Calculated properties

compound & space group & system & functional & remark & result \\
\hline
unsupported ultrathin film of rutile-phase GeO$_2$ (P42/mnm) consisting of 6 cation planes parallel to (100) & - & (2×2) surface cell of 51 Å², 3 H$_2$O adsorbed per side & PBEsol on r2SCAN+rVV10 geometries & not checked against measurements; sensitive to the arrangement of H & absolute value of the vacuum-level discontinuity across the film 0.00 eV \\
gas-phase ligand transfer Pt(CH$_3$)$_2$(1,5-cod) + AlI$_3$ → Pt(CH$_3$)(1,5-cod)I + Al(CH$_3$)I$_2$ & - & cod: 1,5-cyclooctadiene & PBE0-D3(BJ)//ωB97X-D3(BJ) & not checked against measurements & heat of reaction ΔH at 298 K -24.1 kJ mol⁻¹ \\
interstitial H near the interface of ZrO2/SiO2 on Si(001) & - & 0.7 Å into the amorphous SiO2 from interface 2, the first interface of SiO2 with ZrO2, bonded to 1 O at charge +1, bonded to 1 Zr at charge -1 & r2SCAN & one site in one model; one charge is only metastable; the H stays a proton, with its electrons on the stack's own atoms; the same calculation in HSE06 missed its lab check & ε(+1/0) − E$_{VBM}$, Si 2.23 eV \\
the reaction Mo((CH3)3CN)2(N(CH3)2)2* → Mo((CH3)3CN)2(N(CH3)2)* + N(CH3)2* on Si-terminated tetragonal MoSi2(112) precovered with 3.6 I per nm² & - & 1.65 nm² cell & rev-vdW-DF2 & this method missed its lab check on clean surfaces' barriers; the clean surface was searched harder than the layer; no saddle was found on the path; it binds differently on the clean surface & E$_{top}$ − E$_{top}$(clean surface) for the proposed reaction path, both vs. gas phase 1.10 eV \\
Pd$_2$Al$_3$ & P$\bar{3}$m1, no. 164 & free-standing [2$\bar{1}$$\bar{1}$0] nanowire (d = 1.2 nm), 30 atoms per unit cell, composition Al$_{18}$Pd$_{12}$ & r2SCAN & - & fraction of bulk bonds broken in the ideal cut (bond cutoff 3.08 Å) 20 %; undercoordinated atom fraction (as cut, before relaxation) 67 % \\
amorphous Ga-Zn mixed oxide with a molar Ga-to-Zn ratio of 2:1 & - & O atom (bonded to 2 Ga and 1 Zn; 3.23 Å from the defect) at interstitial H (charge +1; as a hydroxyl; nearest metals Ga at 2.3 Å, Ga at 2.6 Å, Ga at 2.7 Å, Ga at 3.1 Å and Ga at 3.3 Å) & r2SCAN & such values missed their lab check; a learned potential made the glass; includes a lasting rearrangement of the glass & electric quadrupole coupling constant C_Q of the O-17 nucleus 6.38 MHz; EFG tensor asymmetry 0.26 \\
a free-standing (110) film of 6 cation layers cut from rutile (P42/mnm) TiO2 & - & 2×1 cell, bare, doped with 1 Ce for Ti per 38 Å² cell, dopants in the middle layers & r2SCAN on r2SCAN+rVV10 geometries & not checked against measurements & solution energy (taking up fluorite CeO2 and giving off rutile TiO2) 2.151 eV per Ce; magnitude of the dopant-induced change in the vacuum potential step across the slab 0.43 eV \\
clean bixbyite In$_2$O$_3$(111) surface & - & etch step *OH + *OH → *O + H2O(g) (H2O forming from OH and a neighbouring OH; once the site has reacted with 2 HCl), cell area 1.78 nm² & r2SCAN+rVV10 & - & Δμ$_z$ per cell (TS − initial surface, z pointing out of the surface) -0.17 e Å; slab HOMO energy vs. vacuum after reaction, with any gas-phase product removed -6.92 eV; slab LUMO energy vs. vacuum after reaction, with any gas-phase product removed -5.53 eV; Δμ per cell along the outward normal (final minus initial surface, any gaseous product removed) -0.48 e Å \\
antipolar orthorhombic Pbca Hf$_{0.5}$Zr$_{0.5}$O$_2$ with a zinc cation fraction of 3.12% and a compensating oxygen-vacancy concentration of 1.56% of O sites & - & polar-phase (001) in-plane lattice, ε$_∥$ = 0%, this phase in its lowest-energy epitaxial orientation, single quasirandom Zr$_{16}$Hf$_{15}$ZnO$_{63}$ supercell & r2SCAN+rVV10 & - & Bader charge of Zn (average) 1.38 e; Bader charge of Hf (average) 2.73 e; Bader charge of Zr (average) 2.69 e; Bader charge of O (average) -1.35 e \\
amorphous HfO2 with 6.7 OH per nm² & - & surface O atom (bonded to H and Hf, and to Sn of the adsorbate; level with the adsorbate-free surface's top heavy atom; one of 2 alike) beside intact adsorbed SnCl4, coverage 0.84 per nm² & HSE06 ΔSCF on r2SCAN+rVV10 geometries & its lab check passed, but had no case like this; one small patch, and a learned potential made the glass & O 1s binding energy (referenced to the vacuum level of the adsorbate-free surface, calibrated to one measured line) 536.59 eV; ΔBE(O 1s) vs. the substrate peak 2.24 eV \\
hydroxylated α-Al$_2$O$_3$(0001) termination with 15.3 μ-OH/nm² & - & N atom (in a molecule with no bond to the surface; bonded to H, C and Si; donating an H bond to O) of intact adsorbed SiH2(NHtBu)2, adsorbed at a surface density of 0.73 × 10¹⁴ per cm² & PBEsol ΔSCF on r2SCAN+rVV10 geometries & its lab check passed, but had no case like this & N 1s binding energy (referenced to the vacuum level of the adsorbate-free surface, calibrated to one measured line) 402.52 eV \\
wurtzite AlN doped with Y (25% of all cation sites), with the dopants filling adjacent c-planes in sequence & - & Al$_{36}$Y$_{12}$N$_{48}$ cell relaxed to zero stress, spatially uniform P reversal passing through the layered hexagonal configuration & LDA & the same calculation in r2SCAN+rVV10 missed its lab check; real films switch at far lower fields & intrinsic switching field from the maximum slope of the energy path, forward 32.4 MV/cm; intrinsic switching field from the maximum slope of the energy path, backward 32.3 MV/cm \\
the reaction Ni(acac)2* → Ni(acac)* + acac* on Ni/Si-terminated NiSi(111) precovered with 5.2 Cl per nm² & - & 1.54 nm² cell, acac: acetylacetonate & RPBE//rev-vdW-DF2 & the layer rearranges into a higher form than its reference, and a lower one may exist; the search may have missed a lower arrangement of the layer; a lower path may have been missed; any barrier to entering the layer is left out; the saddle is mainly another motion than the bond's breaking; DFT didn't follow the whole path & transition-state energy referenced to the vapour-phase reactant 2.03 eV \\
clean Ir(111) & - & band of the C-C stretch of CH bonded to two C and Pt (mixed with the bend of CH bonded to two C and Pt; the 3rd highest in wavenumber of 3 such; one mode per cell) at the reacting site after the step Pt(MeCp)Me3 → C9H15Pt* + H* (Pt(MeCp)Me3 dissociates at a C-H bond of the ring's methyl), 1.0 nm² surface cell & PBEsol & not checked against measurements; the product may have lower forms & IR band intensity per simulation cell (electric field along the surface normal) 0.0 km/mol \\
bare CoSi2(111), ending in a Si-Co-Si trilayer & - & surface Co atom (bonded to 7 Si, and to Ga of the adsorbate; 0.5 Å below the adsorbate-free surface's top heavy atom) beside intact adsorbed GaCl3, coverage 0.91 per nm² & r2SCAN ΔSCF on r2SCAN+rVV10 geometries & its lab check passed, but had no case like this; partly dissociated, with a bond stretched by over 18%; its calibration, in a metal, may not carry over; at best metastable, as a reacted form is lower & Co 2p3/2 binding energy (referenced to the Fermi level, calibrated to one measured line) 778.66 eV \\
exchange reaction TiH$_3$F(g) + AlH$_3$(g) → TiH$_4$(g) + AlH$_2$F(g) & - & - & PBE0-D3(BJ)//ωB97X-D3(BJ) & not checked against measurements & heat of reaction ΔH at 298 K 62.4 kJ mol⁻¹ \\